1. Lu2Sc2As3P in I4/mmm: PET-MAD-S 1.6 (machine-learned potential) Voigt–Reuss–Hill shear modulus 66.33 GPa, E_VRH 159.4 GPa, largest normal-mode wavenumber at the simulation cell's Brillouin-zone center 300.5 cm⁻¹, alloy formation enthalpy from the P4/mmm parent compounds LuScP2 and LuScAs2 7.297 meV per atom
2. rock-salt yttrium bismuthide(001) in Fm-3m, 9.5 Å film: PBE mean nearest-neighbour (NN) spacing 3.106 Å, distance between the top and bottom atomic planes of the slab 6.575 Å, shortest interatomic contact 3.040 Å
3. GeSiO4 in P21, (100) surface, 13.2 Å film: PBE VBM depth below vacuum 6.93 eV
4. Bi2Sb2Se3Te3 in Cm, two-dimensional structure, 2 layers: PBE+D3 me* 0.11 mₑ
5. HfSiC2 in P3m1: SevenNet-0 (machine-learned potential) elastic stiffness constant C44 56.11 GPa, Poisson's ratio νH in the Hill approximation 0.342, longitudinal sound velocity vl (polycrystalline) 6.237 km/s, transverse sound velocity vt of the polycrystalline aggregate 3.059 km/s, Debye temperature from elastic constants 436.1 K
6. orthorhombic CsAgCl2(001), 11.6 Å film: RPBE+D3(BJ) VBM depth below vacuum 5.34 eV
7. C49 titanium disilicide, W_Ti, 25% W: PW91 average DOS within approximately ±0.4 eV of the Fermi level 0.398 states/eV per atom
8. RuNi3Si8 in Cmmm, Ni_i^×, 24-atom cell: PBE average DOS within approximately ±0.4 eV of the Fermi level 0.283 states/eV per atom
9. W4MoN5 in Amm2, S_N (site 3 of 5), 10% S: PBE average DOS within approximately ±0.4 eV of the Fermi level 0.480 states/eV per atom
10. Zr3RhCu2(100) in Cmmm, 4.5 Å film: PBEsol average DOS within approximately ±0.2 eV of the Fermi level 1.326 states/eV per atom
11. ThAsTe in P4/nmm: r²SCAN average DOS within approximately ±0.4 eV of the Fermi level 0.255 states/eV per atom, Voigt–Reuss–Hill shear modulus 39.12 GPa, E_VRH 100.6 GPa, elastic stiffness constant C11 124.4 GPa, elastic stiffness constant C12 52.97 GPa, elastic stiffness constant C13 58.35 GPa
12. BiNbCl8 in P2: MACE-MPA-0+D3(BJ) (machine-learned potential) volume 28.8 Å^3/atom
13. Li12WMoN8 in P-4m2, Vac_N^× (next to 6 Li and 1 Mo), 44-atom cell: PBEsol total spin magnetic moment of the cell 0.999 μB, maximum local spin moment 0.345 μB
14. Ge3SiC in R3m, Al substituting for Si (site 1 of 2), 1 in 8: PBEsol unit cell dimension a 3.666 Å, c-axis length 46.20 Å, ⟨d⟩ from the doped site to its 4 NNs 2.395 Å, change in cell volume per atom 0.076 %
15. NbMoS4, Bi substituting for Mo in a sheet, under -1% of biaxial strain in its plane, 25% Bi: PBE average DOS within approximately ±0.4 eV of the Fermi level 0.358 states/eV per atom
16. CdZnO2(11-20) in R3m, 3.4 Å film: HSE06 theoretical lowest direct bandgap 3.126 eV